Calculated properties

crystal & space group & functional & remark & volume [Å³/atom] \\
\hline
WHfCo2O8 & Amm2, #38 & PET-OMat-S (machine-learned potential) & not the ground state & 13.6 \\